Calculated properties

Compound	Case	Functional	Remark	Result
Ru(CH2CHCHCH2)(CO)3* → Ru(CO)3* + CH2CHCHCH2* on Ru(0001) precovered with 10.1 O atoms/nm²	1.59 nm² cell	harmonic transition-state theory on optB88-vdW//rev-vdW-DF2	the same calculation in rev-vdW-DF2 missed its lab check on clean surfaces' barriers; a ligand is bound by another atom than usual; the barrier may be too high, as the path starts above the reactants' lowest state; only an estimate, as no saddle converged; may be too fast, as any rise to the separated fragments isn't counted	log10(kf/s⁻¹) at 200 °C 11.4; log10(kf/s⁻¹) at 300 °C 12.3; log10(kf/s⁻¹) at 400 °C 12.9
Al(CH3)2F(ads) → Al(CH3)F(ads) + CH3(ads) on Rh(211)	-	harmonic transition-state theory on r²SCAN+rVV10//rev-vdW-DF2	the same calculation in rev-vdW-DF2 missed its lab check on barriers; the slab's lower magnetic state isn't used	log10(kf/s⁻¹) at 200 °C 12.2; log10(kf/s⁻¹) at 300 °C 12.2; log10(kf/s⁻¹) at 400 °C 12.2; log10(k_rev/s⁻¹) at 300 °C, per site at unit coverages 9.1; log10 γ at 300 °C, γ = reaction probability per gas-surface collision 0.0